{"formula": "amorphous InGaZnO4 with a surface OH density of 6.9 nm⁻²", "case": "Cl atom (in Cl3Si; bonded to Si; one of 3 alike) of reacted SiCl4 (split into Cl3Si (on O) and Cl (on Ga)), coverage 0.86 per nm²", "xc": "HSE06 ΔSCF on r²SCAN+rVV10 geometries", "remark": "not checked against measurements; one small patch, and a learned potential made the glass; the surface is metastable, as it has a lower form; other products may be lower", "Cl 2p3/2 binding energy shift relative to Cl bonded to Si in gas-phase SiCl4 [eV]": -1.44}
{"formula": "Ni2Si", "sg": "No. 62", "case": "(001) surface plane, outer planes as cut: Ni/Ni/Si/Ni at depths of 0.0/0.9/1.2/1.9 Å, axes: 5.0 × 3.7 × 7.0 Å", "observed": "Ni2Si (Pnma): work function = 4.9 eV", "xc": "optB88-vdW//rev-vdW-DF2", "remark": "not checked against measurements", "electron work function [eV]": 4.64}
{"formula": "elementary step Rh(CH2CHCH2)2* → Rh(CH2CHCH2)(CH2CHCH)* + H* at the Al/Rh-terminated (110) surface of RhAl", "xc": "harmonic transition-state theory on optB88-vdW//rev-vdW-DF2", "remark": "the same calculation in rev-vdW-DF2 missed its lab check on barriers", "lg(k_fwd/s⁻¹) at 200 °C": 9.1, "lg(k_fwd/s⁻¹) at 300 °C": 9.8, "lg(k_fwd/s⁻¹) at 400 °C": 10.4, "log10 of the backward rate constant in site⁻¹ s⁻¹ at 300 °C and unit coverages": 4.5}
{"formula": "gaseous As(SH)", "case": "name: (sulfanyl)arsenic", "xc": "binary-encounter-Bethe (BEB) theory on Hartree-Fock orbitals with an ωB97M-V threshold", "remark": "not checked against measurements", "maximum total ionisation cross section by electron impact [Å²]": 8.20, "peak position of the electron-impact ionization cross section [eV]": 56}
{"formula": "TaC(001)/monoclinic HfO2(001)/TaC(001)", "case": "Hf atom (bonded to 5 O at 1.91 to 2.18 Å; 3.0 Å into the monoclinic HfO2(001) from the electrode's outer plane) in a stack", "xc": "r²SCAN", "remark": "one small model of the interface", "Bader charge on Hf in the ground state [e]": 2.64, "core-hole-induced increase in on-site electron occupation for bands within about 1 eV of EF": 0.85}
{"formula": "clean m-HfO2(001)", "case": "surface Hf atom (bonded to 4 O, and to Cl of the adsorbate; 0.5 Å below the adsorbate-free surface's top heavy atom) beside reacted MoO2Cl2 (split into ClMoO2 (on Hf and O) and Cl (on Hf)), coverage 0.95 per nm²", "xc": "r²SCAN on r²SCAN+rVV10 geometries", "remark": "the surface is metastable, as it has a lower form; other products may be lower", "Bader charge on Hf in the ground state [e]": 2.56, "final-state Bader charge of Hf, including the core-hole charge [e]": 2.67}
{"formula": "OH-terminated amorphous SiO2 (4.1 OH nm⁻²)", "case": "reaction O-[C4H12NSi]* + MoF6 → O-MoF5* + [C4H12NSi]F at a full inhibitor layer of bis(dimethylamino)dimethylsilane (bound by SiMe2(NMe2)2 + H* → SiC4H12N* + C2H7N; 2.1 per nm²), less one molecule per cell,, 1.45 nm² cell", "xc": "rev-vdW-DF2//r²SCAN+rVV10", "remark": "not checked against measurements; one patch of a glass that a learned potential made; the reference layer relaxed to a lower form; the slab has a lower form", "ΔE_rxn (separated reactants → adsorbed products) [eV]": 0.19, "reaction energy including product desorption, relative to the separated reactants [eV]": 0.05}
{"formula": "F⁻-assisted hydrolysis of the Si–O bond in Si(OH)F2-OSiH3 (SiO2 cluster model) in aqueous solution", "case": "3 further explicit waters, etchant at 1 mol/L, associative path", "xc": "ωB97M-V/SMD//B3LYP-D4", "remark": "this method missed its lab check", "free energy of the pre-reaction complex with respect to the isolated reactants at 25 °C [kJ mol⁻¹]": 10.1, "activation free energy ΔG‡ from the isolated reactants to TS1 at 25 °C (H transfer with formation of the Si-O bond) [kJ mol⁻¹]": 40.9, "relative Gibbs energy of the intermediate adduct (25 °C, separated reactants taken as zero) [kJ mol⁻¹]": 5.0, "free energy of the second transition state (Si–O bond breaking and hydrogen transfer) with respect to the isolated reactants at 25 °C [kJ mol⁻¹]": 31.6, "relative Gibbs energy of the post-reaction complex (25 °C, separated reactants as zero) [kJ mol⁻¹]": 7.3}
{"formula": "polar orthorhombic (Pca21) HfO2 with Gd on 12.5% of the cation sites and compensating vacancies on 3.12% of the O sites", "case": "stress-free, one quasi-random Hf28Gd4O62 cell", "xc": "HSE06", "remark": "not checked against measurements", "Hill bulk modulus, BH [GPa]": 199, "GH [GPa]": 92}
{"formula": "NiSi", "sg": "No. 62", "case": "sulfur diffusing interstitially, at rest S takes a site of Ni and pushes that atom out, in the fastest direction, along [010]", "xc": "r²SCAN+rVV10 + harmonic transition-state theory on rescaled r²SCAN geometries and vibrations", "remark": "not checked against measurements; the small cell strains the saddle, raising its energy; the barrier within one plane is at rougher settings; one saddle of the network is mostly a move of host atoms, with an assumed prefactor; an unconverged hop may be higher; a lower path may have been missed; most of the impurity would be trapped at vacancies, so a measured diffusivity would be lower", "log10 diffusivity (m²/s, T = 100 °C)": -26.3, "log10 diffusivity (m²/s, T = 400 °C)": -17.7, "log10 diffusivity (m²/s, T = 800 °C)": -13.7, "activation energy for diffusion from the Arrhenius slope at 400 °C [eV]": 1.43, "log₁₀[D₀/(m² s⁻¹)] at 400 °C": -7.0}
{"formula": "second intermediate in the aqueous cleavage of the Si-F bond of Si(OH)3-F by water (helped by NH4⁺)", "case": "3 further explicit waters, etchant at 1 mol/L, associative path; at this point: adduct", "xc": "B3LYP-D4/C-PCM", "r(Si–F_leaving) [Å]": 1.733}
{"formula": "gaseous GeF2(OH)", "case": "name: difluoro(hydroxo)germanium", "xc": "ωB97M-V without VV10//ωB97X-D3(BJ)", "remark": "not checked against measurements", "orientationally averaged static electronic polarizability [Å³]": 5.23}
{"formula": "amorphous multicomponent oxide with In, Ga and Zn cations in a mole ratio of 1:1:2", "case": "O atom (neighbours Ga at 1.84 Å (which has 4 O), Ga at 1.88 Å (3 O), Zn at 1.99 Å (4 O); 2.9 Å from the defect) at an O vacancy (charge +1; the missing O was bonded to 2 Ga and 1 Zn; nearest metals Ga at 1.7 Å, Ga at 2.2 Å, Ga at 3.1 Å, Zn at 3.3 Å and Zn at 3.4 Å)", "xc": "r²SCAN", "remark": "a learned potential made the glass; this form is never the stable one in HSE06", "spin-up minus spin-down s-electron count in the atomic PAW sphere [electrons]": 0.011, "α minus β p-electron population in the atom's PAW sphere [electrons]": 0.056}
{"formula": "amorphous HfO2 on amorphous SiO2", "case": "O atom (bonded to 1 Si at 1.63 Å and 1 Ti at 1.78 Å with an angle of 170°; bonded to the added Ti; 0.6 Å into the amorphous SiO2 from the interface) at Ti on Hf's site (charge 0; 0.4 Å into the amorphous HfO2 from the interface) in a stack", "xc": "HSE06", "remark": "one small model of the interface", "ground-state intrinsic atomic orbital charge q_IAO of O [e]": -0.80}
{"formula": "the reaction SiHCl* → SiCl* + H* on Si-terminated NbSi2(10-12)", "xc": "rev-vdW-DF2", "remark": "this method missed its lab check", "energy barrier for the surface reaction from the adsorbed initial state [eV]": 0.05}
{"formula": "diamond cubic Si", "sg": "No. 227", "case": "manganese at a substitutional site, charge -2, spin 5/2, about Td symmetry, nucleus: Mn with 4 Si at 2.43 to 2.44 Å, part of the defect and with the most spin", "xc": "r²SCAN on HSE06 geometries", "net unpaired spin inside the atomic Voronoi polyhedron [electrons]": 4.342}
{"formula": "transition state of the gas-phase abstraction TaH3Cp2 + H → TaH2Cp2 + H2", "case": "doublet path", "xc": "ωB97X-D3(BJ)", "length of the breaking Ta–H bond [Å]": 1.76, "Ta–H Mayer BO (bond being broken)": 0.86, "length of the forming H–H bond [Å]": 2.02, "Mayer bond order for the newly forming hydrogen–hydrogen bond": 0.00}
{"formula": "amorphous multicomponent oxide with In, Ga and Zn cations in a mole ratio of 4:1:1", "case": "O atom (neighbours Zn at 1.94 Å (which has 5 O), In at 2.10 Å (6 O), In at 2.19 Å (6 O), In at 2.27 Å (6 O)), defect-free, quenched sample 4, 1 eV broadening, energy scale calibrated to ZnO's measured peak", "xc": "LAK with a full core hole on r²SCAN geometries", "remark": "not checked against measurements; a learned potential made the glass", "peak absorption cross section at the oxygen K edge (1st peak out of 2) [Mb]": 0.81, "O K-edge absorption cross section at the 2nd of 2 peaks [Mb]": 0.95}
{"formula": "the reaction SiIOH* → OH* + SiI* on Ru/Si-terminated CsCl-type RuSi(110)", "xc": "rev-vdW-DF2", "remark": "not checked against measurements", "energy of reaction with all species adsorbed separately [eV]": 0.73}
{"formula": "gas-phase reaction ZrEt4 + NH3 → ZrEt3(NH2) + C2H6", "xc": "transition-state theory on ωB97M(2)//PBE0-D3(BJ)", "remark": "not checked against measurements; the barrier from the reactants' complex may be much higher", "log10 k_eff (s⁻¹) per molecule at 100 Pa co-reactant pressure and 200 °C": -1.1, "log10 k_eff (s⁻¹) per molecule at 100 Pa co-reactant pressure and 300 °C": -0.7, "log10 k_eff (s⁻¹) per molecule at 100 Pa co-reactant pressure and 400 °C": -0.3}
{"formula": "otherwise clean GaAs(001)-c(4×4)β", "case": "reaction H* → H(g) (desorption of a radical) at a surface As atom, a neighbouring As bears nothing, the dimer is the middle one of its block, 1.28 nm² cell", "xc": "r²SCAN+rVV10", "remark": "includes a rearrangement of the surface; the surface rearranged as it relaxed", "length of the As-H bond before it breaks [Å]": 1.53}
{"formula": "fluorinated α-Al2O3(0001), with 15.3 F per nm²", "case": "reaction AlI* + F* + SiI4(g) → AlI2* + SiFI3(g) at a top Al atom (originally bonded to 3 O and 3 F), 1.37 nm² cell", "xc": "RPBE//r²SCAN+rVV10", "remark": "not checked against measurements", "reaction energy of the ligand's uptake [eV]": 0.44}
{"formula": "monoclinic ZrO2", "sg": "No. 14", "case": "substitutional titanium on the zirconium site, charge +1, spin 1/2, about C1 symmetry, nucleus: O with 3 Zr at 2.03 to 2.21 Å, 2.78 Å from the atom with the most spin", "xc": "r²SCAN on HSE06 geometries", "remark": "a lower, rearranged state exists; in a test radical the isotropic part was over 25% off the all-electron value", "¹⁷O Fermi contact term [MHz]": -8.97, "electron–nuclear dipolar coupling constant T for ¹⁷O (A∥ = A_iso + 2T) [MHz]": -8.38}
{"formula": "Cu2O(100) with 5.6 bridging OH per nm² (a model of copper's native oxide), carrying the product of Ru(EtCp)2 → C14H17Ru* + H* (by C-H scission, and then H2O leaves to the gas, taking the surface's OH with it)", "case": "H2 adsorbed, 1.43 nm² cell", "xc": "r²SCAN+rVV10", "remark": "not checked against measurements; the precursor's own reaction is doubtful; the reference surface relaxed to a lower form", "ΔE_ads for the molecularly adsorbed state (negative = stable) [eV]": -0.10}
{"formula": "CaAuAl", "sg": "No. 62", "case": "r2SCAN structure, axes b < a < c", "xc": "r²SCAN + SOC + Boltzmann transport with a constant mean free path", "remark": "the same calculation in r2SCAN missed its lab check", "ordinary Hall coefficient R0 at 295 K in a weak field parallel to a (negative for electron-like carriers) [×10⁻¹⁰ m³/C]": 0.537, "ordinary RH (B ∥ b, B → 0, 295 K) [×10⁻¹⁰ m³/C]": -3.30, "295 K low-field ordinary Hall coefficient (B along c, electrons negative, holes positive) [×10⁻¹⁰ m³/C]": 1.15, "directionally averaged low-field Hall coefficient R0 at T = 295 K [×10⁻¹⁰ m³/C]": -0.540}
{"formula": "gaseous SnH2(NMe2)", "case": "name: (dimethylamido)dihydridotin", "xc": "ωB97M-V//ωB97X-D3(BJ)", "remark": "spin-contaminated", "energy of the optimised cation relative to the vertically ionised molecule [eV]": -0.78}
{"formula": "gas-phase reaction Ta(NEt2)5 → TaH(NEt2)4 + EtN=CHMe", "xc": "r²SCAN-D4//PBE0-D3(BJ)", "remark": "not checked against measurements", "enthalpy of activation at 298 K (one step) [kJ mol⁻¹]": 153.6}
{"formula": "h-BN", "sg": "No. 194", "case": "substitutional carbon on the nitrogen site, at the measured lattice, charge 0, spin 1/2, about D3h symmetry, nucleus: B with 3 N at 1.44 to 1.45 Å, 3.85 Å from the atom with the most spin, mean of 6 alike", "xc": "r²SCAN on HSE06 geometries", "nuclear quadrupole coupling constant of ¹¹B [MHz]": 3.78, "net unpaired spin inside the atomic Voronoi polyhedron [electrons]": 0.000}
{"formula": "Mg-substituted polar orthorhombic ZrO2 with Mg on 3.12% of cation sites and 1.56% of the O sites vacant to compensate it", "case": "(111) film at +1% biaxial strain, one quasi-random Zr31MgO63 cell", "xc": "GGA-PBEsol", "remark": "not checked against measurements", "a-axis length [Å]": 5.273, "b-axis lattice parameter [Å]": 5.073, "c lattice parameter [Å]": 5.093}
{"formula": "the reaction Mo(cyclo[C(CHCH3)CHCHCHCHCH])* → Mo* + cyclo[C(CHCH3)CHCHCHCHCH]* on Mo(321)", "xc": "r²SCAN+rVV10//rev-vdW-DF2", "remark": "the same calculation in rev-vdW-DF2 missed its lab check; no saddle, as the path falls straight to the products", "top of the proposed energy profile, referenced to the adsorbed reactant [eV]": 0.20}
{"formula": "ZrO2:Y (18.8 cat%) in the monoclinic P21/c phase with compensating V_O on 4.69% of sites", "case": "stress-free, one quasi-random Zr26Y6O61 cell", "xc": "r²SCAN", "remark": "not checked against measurements; the polar phase is strongly distorted; a more distorted form of the stress-free polar phase is lower", "total energy relative to the ferroelectric orthorhombic phase (Pca21) [meV per formula unit]": -23.8}
{"formula": "gas-phase dissociative electron attachment e⁻ + MgCl(OEt) → MgCl + OEt⁻", "xc": "PBE0-D3(BJ)//ωB97X-D3(BJ)", "remark": "not checked against measurements", "thermochemical onset at 0 K [eV]": 2.26}